{"compound": "27R-carborundum", "space_group": "R3m", "system": "(0001) in-plane biaxial strain of -2.4%", "method": "PBEsol", "strain along the (0001) plane normal [%]": 0.532}